At the r2SCAN meta-GGA level, an In atom (bonded to 5 O; 3.88 Å from the defect) at an O vacancy holding two H (charge 0; as two H on metals; the missing O was bonded to 1 In, 1 Ga and 1 Zn; nearest metals Ga at 1.8 Å, Zn at 2.2 Å, In at 2.3 Å, Zn at 2.8 Å and Ga at 3.6 Å) in non-crystalline InGaZnO4 (remark: such values missed their lab check, which had only other elements; a learned potential made the glass; includes a lasting rearrangement of the glass) shows a QCC C_Q for In-115 of -164 MHz and an EFG asymmetry parameter η of 0.22. According to r2SCAN meta-GGA, an In atom (neighbours O at 2.09, 2.13, 2.15, 2.23 and 2.27 Å; H at 1.98 Å; nearest metal In at 3.12 Å; 1.98 Å from the defect) at interstitial H (charge -1; as H on metal; nearest metals In at 2.0 Å, In at 2.0 Å, In at 2.5 Å, In at 3.0 Å and Zn at 3.1 Å) in amorphous In-Ga-Zn oxide (In:Ga:Zn = 10:1:1) (remark: such values missed their lab check, which had only other elements; a learned potential made the glass; usually not the lowest form at this charge) has a QCC C_Q for In-115 of 193 MHz and an EFG asymmetry parameter η of 0.36. According to HSE06 on r²SCAN geometries, an In atom (neighbours O at 2.12, 2.13, 2.22, 2.27 and 2.44 Å; H at 1.88 Å; nearest metal In at 3.14 Å; 1.88 Å from the defect) at an O vacancy holding one H (charge +1; as H on metal; the missing O was bonded to 4 In; nearest metals In at 2.0 Å, In at 2.4 Å, In at 2.5 Å, In at 2.6 Å and In at 3.2 Å) in a-InGaO (In:Ga = 3:1) (remark: such values missed their lab check, which had only other elements; a learned potential made the glass) has a QCC C_Q for In-115 of -262 MHz and an EFG asymmetry parameter η of 0.10. At the LAK on r²SCAN geometries level, an In atom (neighbours O at 2.08, 2.13, 2.31, 2.40 and 2.61 Å; H at 1.81 Å; nearest metal In at 3.22 Å; 1.81 Å from the defect) at an O vacancy holding one H (charge +1; as H on metal; the missing O was bonded to 3 In; nearest metals In at 1.9 Å, In at 2.3 Å, In at 2.4 Å, In at 3.4 Å and In at 4.0 Å) in non-crystalline In2O3 (remark: such values missed their lab check, which had only other elements; a learned potential made the glass) shows a QCC C_Q for In-115 of -286 MHz and an EFG asymmetry parameter η of 0.64. At the r2SCAN meta-GGA level, an In atom (bonded to 5 O; to 6 O without the defect; 3.97 Å from the defect) (the higher in coupling of 2 such) at an O vacancy (charge +2; the missing O was bonded to 2 In and 2 Ga; nearest metals Ga at 2.2 Å, In at 2.3 Å, In at 2.5 Å, Ga at 2.8 Å and Zn at 3.3 Å) in amorphous multicomponent oxide with In, Ga and Zn cations in a mole ratio of 4:1:1 (remark: such values missed their lab check, which had only other elements; a learned potential made the glass; includes a lasting rearrangement of the glass) shows a QCC C_Q for In-115 of 208 MHz and an EFG asymmetry parameter η of 0.59. According to LAK on r²SCAN geometries, an In atom (neighbours O at 2.06, 2.06 and 2.11 Å; H at 1.73 Å; nearest metal Zn at 3.17 Å; 1.73 Å from the defect) at an O vacancy holding two H (charge 0; as two H on metals; the missing O was bonded to 4 In; nearest metals In at 2.1 Å, In at 2.2 Å, In at 2.6 Å, In at 2.6 Å and In at 3.3 Å) in amorphous multicomponent oxide with In, Ga and Zn cations in a mole ratio of 4:2:3 (remark: such values missed their lab check, which had only other elements; a learned potential made the glass; the sign means little, as η is near 1) has a QCC C_Q for In-115 of 300 MHz and an EFG asymmetry parameter η of 0.92.